## ordered HgS0.5Te0.5 (space group P3m1), under biaxial strain of +2% in the (0001) plane
AM05 results
E(ε) − E(0): 5.599 meV/atom
average in-plane normal stress (+ tensile, − compressive): 1.394 GPa

## IrCu2 (space group I4/mmm), -1.5% biaxial strain in the (110) plane, other dimensions held
CHGNet 0.3.0 (machine-learned potential) results
E(ε) − E(0): 7.784 meV/atom
average in-plane normal stress (+ tensile, − compressive): -6.957 GPa

## 14H-SiC (space group P3m1), under biaxial strain of +1.5% in the (10-10) plane
MACE-MPA-0 (machine-learned potential) results
E(ε) − E(0): 7.394 meV/atom
average in-plane normal stress (+ tensile, − compressive): 7.330 GPa

## ordered Ti2In0.5Al0.5C (space group P-6m2), under biaxial strain of -1.5% in the (0001) plane
PET-OMAD-S (machine-learned potential) results
E(ε) − E(0): 6.291 meV/atom
average in-plane normal stress (+ tensile, − compressive): -4.828 GPa

## TaCo3 (space group R-3m), +3% [0001] uniaxial strain
MACE-MPA-0 (machine-learned potential) results
E(ε) − E(0): 10.30 meV/atom
applied uniaxial stress (σ > 0 for tension): 8.859 GPa

## Zn2SnSiO6 (space group R3), +1.12% shear strain between [0001] and [1-100]
optB88-vdW results
E(ε) − E(0): 0.335 meV/atom
shearing stress: 0.952 GPa

## MoSe2, two-dimensional structure, isotropic in-plane strain of -1%
DFT (PBEsol) results
E(ε) − E(0): 2.902 meV/atom
average in-plane stress σ2D (+ tensile, − compressive): -1.498 N/m

## ordered Sc0.6Al0.4N (space group C2/m), under biaxial strain of -4.5% in the (100) plane
DFT (PBEsol) results
E(ε) − E(0): 70.01 meV/atom
average in-plane normal stress (+ tensile, − compressive): -25.97 GPa